Compound  Functional  Remark  Energy of adsorption from the free atom (negative for stable adsorption) [eV]
adsorbed Os monomer on ML 1T-ZrS₂  rev-vdW-DF2  the same calculation in r2SCAN+rVV10 missed its lab check on metal adatoms  -5.668
single nitrogen atom on the (100) face of gold  RPBE  not checked against measurements  -2.031
single rhenium atom on the (111) face of silver  PBEsol  the same calculation in r2SCAN+rVV10 missed its lab check on metal adatoms  -2.474
a single Ag adatom on monolayer h-BN  HSE06+D3(BJ)//r2SCAN+rVV10  the same calculation in r2SCAN+rVV10 missed its lab check on metal adatoms  -0.244
one Ti adatom on the Pt(111) surface biaxially compressed by 1.5%  RPBE  the same calculation in r2SCAN+rVV10 missed its lab check on metal adatoms  -6.214
a single Sb adatom on θ-TaN(0001), with a full layer of NH in the places of the next N  r2SCAN+rVV10  not checked against measurements; the program warned about an electronic state; the slab's magnetism may be an artefact; an idealized termination  -0.901
single phosphorus atom on the (0001) face of rhenium  RPBE  not checked against measurements  -4.823
isolated Cr adatom on H-terminated 4H-SiC(0001) (one H per topmost Si)  HSE06+D3(BJ)//r2SCAN+rVV10  the same calculation in r2SCAN+rVV10 missed its lab check on metal adatoms  -0.577